Formula, Space group, Theory, Result
Gd2Ru3Pt, No. 166, GGA-PBEsol, c13 117.6 GPa; c33 282.6 GPa; c44 71.31 GPa; largest single-site spin moment (m_max) 7.025 μ_B; polycrystalline Poisson's ratio ν (Hill average) 0.353; polycrystalline P-wave velocity 4.517 km/s
CsNa2BiBr6, R3, GGA-PBEsol, "c13 9.36 GPa; c33 19.74 GPa; c44 5.19 GPa; polycrystalline Poisson's ratio ν (Hill average) 0.343; polycrystalline P-wave velocity 2.164 km/s; speed of sound (shear waves, polycrystal) 1.058 km/s"
BaCu2SiS4, No. 121, GGA-PBEsol, "c13 53.36 GPa; c33 68.32 GPa; c44 19.14 GPa; polycrystalline Poisson's ratio ν (Hill average) 0.370; polycrystalline P-wave velocity 4.638 km/s; speed of sound (shear waves, polycrystal) 2.107 km/s"
Sc2C, R-3m, r²SCAN, "c13 27.11 GPa; c33 145.9 GPa; c44 28.89 GPa; polycrystalline Poisson's ratio ν (Hill average) 0.252; polycrystalline P-wave velocity 6.998 km/s; speed of sound (shear waves, polycrystal) 4.028 km/s"
CuSiPS, No. 160, r²SCAN, "c13 54.48 GPa; c33 173.5 GPa; c44 46.08 GPa; polycrystalline Poisson's ratio ν (Hill average) 0.287; polycrystalline P-wave velocity 6.835 km/s; speed of sound (shear waves, polycrystal) 3.733 km/s"
MoMnFeAl, No. 99, HSEsol, "c13 129.5 GPa; c33 447.4 GPa; c44 151.7 GPa; polycrystalline Poisson's ratio ν (Hill average) 0.231; polycrystalline P-wave velocity 7.626 km/s; speed of sound (shear waves, polycrystal) 4.509 km/s"
ZnSc4P4S, No. 160, GGA-PBEsol, c13 56.67 GPa; c33 104.8 GPa; c44 1.54 GPa; polycrystalline Poisson's ratio ν (Hill average) 0.454
SrCaO2, No. 166, GGA-PBEsol, "c13 60.71 GPa; c33 191.9 GPa; c44 71.37 GPa; polycrystalline Poisson's ratio ν (Hill average) 0.233; polycrystalline P-wave velocity 6.646 km/s; speed of sound (shear waves, polycrystal) 3.921 km/s"